Q: What does DFT-PBEsol give for the band of the umbrella of CH3 bonded to Si (3 modes per cell) at the reacting site before the step O-SiMe3* + InMe3 → O-InMe2* + SiMe4 (earlier: SiMe3(NMe2) binds at O-H and loses NMe2 as HNMe2) on α-cristobalite SiO₂(101) surface with 4.9 single silanol groups per nm² (cell area 1.6 nm²) (remark: such values missed their lab check in r2SCAN+rVV10)?
A: The mean harmonic wavenumber weighted by IR intensity is 1216 cm⁻¹.